Crystal	Space group	System	Functional	Result
Au4InBi	R3, no. 146	-	PET-OMat-S (machine-learned potential)	heat of formation -0.08 eV atom⁻¹
Ag2FCl	P4/mmm, no. 123	-	PBE+D3(BJ)	computed smallest valence-to-conduction band gap at the same k-point 2.127 eV
VNbO4	Cmmm, no. 65	-	GGA-PBE	net spin moment 0.30 μB per atom
GaAl	C2/m, no. 12	(001) plane strained biaxially by +3%	r²SCAN	average Fermi velocity 13.59 10⁵ m/s; total energy per atom referenced to zero strain 10.52 meV atom⁻¹; mean in-plane stress (negative in compression) 3.024 GPa
stannite-type CuZn2GaS4	-	+1% [001] uniaxial strain	GGA-PBEsol	hole effective mass m_h* harmonically averaged over directions 0.407 m₀
Si5Ge7N16	P1, no. 1	-	PET-OMAD-S (machine-learned potential)	cell volume per atom 11.6 Å^3/atom
Mg3SeTe2	P3m1	-	PET-OMAD-S+D3(BJ) (machine-learned potential)	G_VRH 9.66 GPa; Hill-averaged Young's modulus 26.84 GPa; elastic stiffness constant C11 54.98 GPa; elastic stiffness constant C12 37.09 GPa; elastic stiffness constant C13 30.92 GPa; elastic stiffness constant C33 58.27 GPa
B2 CuPd	Pm-3m	+2% biaxial strain in the (001) plane	GGA-PBEsol	lowest zone-center optical phonon frequency (negative if imaginary) 209.8 cm^-1
Cd2AsCl	P3m1, no. 156	-	MACE-MPA-0 (machine-learned potential)	cell volume per atom 31.9 Å^3/atom
CdHgZnS3	P3m1	-	MACE-MPA-0 (machine-learned potential)	cell volume per atom 24.5 Å^3/atom
CrRe13B6	P3m1, no. 156	-	GGA-PBE	lattice parameter along the a axis 7.492 Å; unit-cell edge length c 4.921 Å
Th2Al	I4/mcm, no. 140	-	SevenNet-0 (machine-learned potential)	lowest zone-center optical phonon frequency (negative if imaginary) 48.27 cm^-1